Calculated properties

crystal; system; functional; remark; log K for binding at 25 °C; ΔrG⦵(25 °C) [kJ/mol]
ligand substitution [Ru(NO3)(H2O)5]²⁺ + NO3⁻ ⇄ [Ru(NO3)2(H2O)4]⁺ + H2O in aqueous medium; ligand, in any protonation state: nitrate; ωB97M-V/SMD//B3LYP-D4 with 12 explicit outer waters; "this method missed its lab check; the method's mean absolute error on like measurements is 1.8 log units"; -2.3; 13.0